Computed values

the gas-phase ligand exchange WO2Cl2 + (CH3)2NNH2 → WO2(CH3N(CH3)NH)Cl + HCl was studied in transition-state theory with Eckart tunneling on CCSD(T)//ωB97X-D3(BJ) (remark: the same calculation in ωB97M-V missed its lab check on rates; its basis overbinds saddles with such heavy atoms, so the barrier is probably too low), where its decadic logarithm of the reaction rate constant in cm³ per molecule per second at 100 °C in the high-pressure limit equals -16.2, its decadic logarithm of the reaction rate constant in cm³ per molecule per second at 200 °C in the high-pressure limit equals -16.0, its decadic logarithm of the reaction rate constant in cm³ per molecule per second at 300 °C in the high-pressure limit equals -15.9 and its decadic logarithm of the reaction rate constant in cm³ per molecule per second at 400 °C in the high-pressure limit equals -15.8.
the protolytic elimination of CH$_3$OH from Hf(CH$_3$O)$_4$ + N$_2$H$_4$ to form Hf(NH$_2$NH)(CH$_3$O)$_3$ in the gas phase was studied in transition-state theory with Eckart tunneling on PBE0-D3(BJ)//ωB97X-D3(BJ) (remark: the same calculation in ωB97M-V missed its lab check on rates), where its decadic logarithm of the reaction rate constant in cm³ per molecule per second at 100 °C in the high-pressure limit equals -15.3, its decadic logarithm of the reaction rate constant in cm³ per molecule per second at 200 °C in the high-pressure limit equals -15.0, its decadic logarithm of the reaction rate constant in cm³ per molecule per second at 300 °C in the high-pressure limit equals -14.7 and its decadic logarithm of the reaction rate constant in cm³ per molecule per second at 400 °C in the high-pressure limit equals -14.5.
Within transition-state theory with Eckart tunneling on ωB97M-V//ωB97X-D3(BJ), the gas-phase protolysis B(CH3)3 + CH3SH → B(CH3)2(SCH3) + CH4 (remark: this method missed its lab check on rates) is found to have a decadic logarithm of the reaction rate constant in cm³ per molecule per second at 100 °C in the high-pressure limit of -27.9, a decadic logarithm of the reaction rate constant in cm³ per molecule per second at 200 °C in the high-pressure limit of -25.1, a decadic logarithm of the reaction rate constant in cm³ per molecule per second at 300 °C in the high-pressure limit of -23.3 and a decadic logarithm of the reaction rate constant in cm³ per molecule per second at 400 °C in the high-pressure limit of -21.9.
Within transition-state theory with Eckart tunneling on r2SCAN-D4//ωB97X-D3(BJ), the gas-phase ligand exchange TiCpCl3 + SiH3N(CH3)2 → Ti(N(CH3)2)CpCl2 + SiH3Cl (remark: not checked against measurements) is found to have a decadic logarithm of the reaction rate constant in cm³ per molecule per second at 100 °C in the high-pressure limit of -26.6, a decadic logarithm of the reaction rate constant in cm³ per molecule per second at 200 °C in the high-pressure limit of -24.6, a decadic logarithm of the reaction rate constant in cm³ per molecule per second at 300 °C in the high-pressure limit of -23.3 and a decadic logarithm of the reaction rate constant in cm³ per molecule per second at 400 °C in the high-pressure limit of -22.4.